Computed values

Calculations on monoclinic Sb<sub>6</sub>O<sub>13</sub> [C2, monoclinic] with r²SCAN+D3 yield a net moment of 0.00 μB per atom.

Calculations on BiNbO4 [Pnc2] with r²SCAN+U yield a net moment of 0.00 μB per atom.

Calculations on trigonal KNiIO<sub>6</sub> [P312, trigonal] with r2SCAN yield a net moment of 0.00 μB per atom.

Calculations on orthorhombic V<sub>2</sub>GaB<sub>2</sub> [Pmmn, orthorhombic] with r2SCAN yield a net moment of 0.00 μB per atom.

With r2SCAN, we obtain for hexagonal PdBi [P6<sub>3</sub>/mmc, hexagonal] a net moment of 0.00 μB per atom.

Calculations on orthorhombic NaSiON [Pca2<sub>1</sub>, orthorhombic] with r2SCAN yield a net moment of 0.00 μB per atom.

Calculations on tetragonal Sm<sub>2</sub>Sb<sub>3</sub>Te [P4mm, tetragonal] with r2SCAN (remark: 4f moments left out) yield a net moment of 0.00 μB per atom.

Calculations on NiAl3 [Fm-3m] with r2SCAN yield a net moment of 0.00 μB per atom.

Calculations on NiAs-type CuSn with r2SCAN yield a net moment of 0.00 μB per atom.

Calculations on trigonal MnAs<sub>2</sub>O<sub>6</sub> [P-31m, trigonal] with r²SCAN+rVV10 yield a net moment of 0.00 μB per atom.

With r²SCAN+rVV10, we obtain for trigonal HgIn<sub>2</sub>Se<sub>4</sub> [P3m1, trigonal] a net moment of 0.00 μB per atom.

With r2SCAN, we obtain for tetragonal LiLuCr<sub>2</sub>O<sub>8</sub> [I-4, tetragonal] a net moment of 0.00 μB per atom.

Calculations on triclinic V<sub>2</sub>B<sub>2</sub>O<sub>5</sub> [P-1, triclinic] with r²SCAN+U yield a net moment of 0.00 μB per atom.

With vdW-DF3-opt2, we obtain for cubic OsTeS [P2<sub>1</sub>3, cubic] a net moment of 0.00 μB per atom.

Calculations on trigonal CdGa<sub>2</sub>S<sub>4</sub> [P-3m1, trigonal] with r2SCAN yield a net moment of 0.00 μB per atom.

With r²SCAN+U, we obtain for monoclinic FeTi<sub>2</sub>VO<sub>7</sub> [Cc, monoclinic] a net moment of 0.00 μB per atom.